Simulation summary

At the DFT-PBEsol level, Pt₂Cu₁₃ in P1̄ (remark: without LO-TO splitting) shows a maximum zone-center phonon frequency (no LO-TO splitting) of 247 cm-1.

At the DFT-PBEsol level, Rh_Mg⁰ in ordered Mg₀.₂₅Zn₀.₇₅Rh in R3̄m (32-atom simulation cell) shows an electronic density of states near the Fermi level (within about 0.4 eV) of 0.847 states/eV per atom.

According to DFT-PBEsol, K2NiF4-type K2CoF4 in I4/mmm has an electronic density of states near the Fermi level (within about 0.2 eV) of 0.693 states/eV per atom, a spin polarization around the Fermi energy of -99.96 % and a maximum spin magnetic moment on a single atom of 2.615 μB.

At the DFT-r2SCAN level, Vac_Ni⁰ (next to 2 Fe, 2 Mn and 8 Ni) in MnFeNi₆ in P4/mmm (32-atom cell, chemical potentials of the pure elements) (remark: doubtful: it includes the strain energy of another functional's geometry) shows an E_form of 1.86 eV.

At the PET-OMat-S (machine-learned potential) level, Nb₄Mo₂Si₃Ge in Amm2 shows a transverse acoustic velocity vT in polycrystalline form of 3.704 km s⁻¹ and a Debye temperature (elastic) of 489.2 K.

According to PET-OMat-S (machine-learned potential), Vac_Al⁰ (site 2 of 7) in Al₇P₆As in R3m (56-atom cell, chemical potentials of the pure elements) has an E_form of 4.55 eV.

At the LDA+SOC level, PdFeOTe in P4/nmm shows a magnetic moment of 0.71 μ_B/atom.

At the DFT-HSE06 level, Ca₂ScMoO₆ in C2/m shows a maximum spin magnetic moment on a single atom of 0.808 μB.

At the DSH level, Vac_Te⁰ in BaIn₂Te₄ in I422 (28-atom simulation cell) shows a computed largest spacing between adjacent energy levels near the Fermi level of 1.759 eV and a computed HOMO-LUMO gap of 1.759 eV.

According to DFT-HSE06, Vac_O⁰ (site 2 of 5) in Y₆TaNbO₁₄ in C2/m (44-atom simulation cell) (remark: doubtful: the result may have an error that comes from the set-up or the analysis) has a mean radial shift ⟨Δr⟩ of the defect's first neighbours (negative if inward) of 0.279 Å.

According to r2SCAN+D3(BJ), a sheet of V3Te2 in I4/mmm (2 layers) has an average nearest-neighbor distance of 2.660 Å, a vertical height h between the lowest and highest atoms of 14.45 Å and an average spacing between neighboring layers of 8.861 Å.

According to r2SCAN+SOC, Na_Ag in Ba₂AgO₃ in Immm (1/5 substitution) (remark: doubtful: it includes the strain energy of another functional's geometry) has a substitution energy of -1.36 eV.

At the DFT-PBEsol level, Ta_Hf (next to 6 N) in Hf₂VCN₂ in P3m1 (1/8 substitution) (remark: doubtful: the cells may differ in a second way, such as a distortion that only some of them made, so their differences needn't come from the stated change) shows an electronic density of states near the Fermi level (within about 0.4 eV) of 0.373 states/eV per atom.

According to DFT-HSE06, the AlBP₂ (100) surface in Pmn2₁ (15.5 Å thick) has an average nearest-neighbor distance of 2.057 Å, a slab thickness between the outermost nuclei of 14.82 Å and a smallest interatomic separation of 1.870 Å.

According to DFT-r2SCAN, the MgPtIn (100) surface in I4mm (5.2 Å thick) has a work function of 4.12 eV.

At the AM05 level, Vac_Nb⁰ in NbTi₂Si₃C₆ in P3m1 (48-atom cell, chemical potentials of the pure elements) (remark: doubtful: it includes the strain energy of another functional's geometry) shows an E_form of 4.21 eV.

At the DFT-HSE06 level, Hgᵢ⁰ in ordered Mg₀.₅Hg₀.₅Se in P2₁/m (32-atom cell, chemical potentials of the pure elements) (remark: doubtful: it includes the strain energy of another functional's geometry) shows an E_form of 2.20 eV.

At the r2SCAN+D3(BJ) level, a neutral Cu vacancy in YCu2Sb2S2O4 in I4/mmm (44-atom cell) shows a mean radial shift ⟨Δr⟩ of the defect's first neighbours (negative if inward) of 0.058 Å and a maximum displacement of a host atom from its unrelaxed position of 0.151 Å.

According to rVV10, ordered AtBr₀.₅Cl₂.₅ in Cm has a formation enthalpy of -0.53 eV atom⁻¹.

According to PBEsol+DMFT, the Hf₂MnIr (110) surface in P4/mmm (6.7 Å thick) has a maximum long-time d-shell magnetic moment in the paramagnetic phase of 2.748 μB and a max. instantaneous d moment of 3.094 μB.

According to DFT-PBEsol, Zr3TiSe4 in Fdd2 has an atomic volume of 18.6 Å³/atom.

According to r2SCAN+SOC, the Ba₂SnBi₂ (100) surface in P4/mbm (8.4 Å thick) has a work function of 2.51 eV.

At the PBEsol+DMFT level, Mn₃Fe₂Ge₃ in P6₃/mcm shows a maximum long-time d-shell magnetic moment in the paramagnetic phase of 2.738 μB and a max. instantaneous d moment of 3.106 μB.

Measurements on ScOCl (Pmmn) find a formation enthalpy of -957.3 kJ/mol (298 K). At the r2SCAN+D3(BJ) level, ScOCl in Pmmn shows a formation enthalpy of -3.32 eV atom⁻¹.